DFT results

| Compound | Space group | Case | Functional | CBM effective mass [m0] |
|---|---|---|---|---|
| MgSiAs2O8 | Amm2 | -1% uniaxial strain along [010] | mBJ | 0.51 |